Calculated properties

crystal	symmetry	system	method	remark	work function φ [eV]	measured
SeTeTi	P3m1	2D sheet, 2 layers	PBE+rVV10L	doubtful	4.80	-
Y3Ag2	-	(100) film, about 8 Å thick, with Au for the outermost Ag	PBE	-	3.38	-
NiTe2	-	(10-10) thin film, about 10 Å thick, with Cl for the outermost Te	PBE	-	5.48	-
Li4N2Sr	I41/amd	(110) slab, 6.7 Å film	PBEsol	-	3.10	-
CrN3Sr3	P63/m	(0001) slab, 13.1 Å film	r²SCAN	doubtful	2.45	-
NbS2	-	V_Nb× defect in a sheet, 36-atom cell	LDA	-	6.32	-
Ge2O3Se5Sn2	-	2D sheet	PW91	-	5.28	-
AuGa	Pnma	(001) surface, 9.5 Å film	PBE	-	4.24	-
sudovikovite (PtSe2)	-	2D sheet, 3 layers	LDA	doubtful	4.86	-
VMoN2	P-3m1	(10-10) surface, 4.8 Å film	LDA	-	4.94	-
WMoN2	P3m1	(11-20) surface, 5.6 Å film	PBE	-	4.04	-
AlB2	P6/mmm	(11-20) slab, 7.5 Å film	rSCAN	-	4.98	-
TiV2W	Fm-3m	(110) slab, 4.3 Å film	PBEsol	-	4.49	-
O4TaV	Cmmm	(100) slab, 13.2 Å film	r²SCAN	-	4.56	-
bcc K	-	(111) slab, 13.6 Å film	RPBE	-	2.13	K (Im-3m): work function 2.26 eV
MoN	P63/mmc	(10-10) slab, 9.9 Å film	r²SCAN	-	4.79	MoN (phase not stated): work function 5.33 eV (capacitor top electrode material)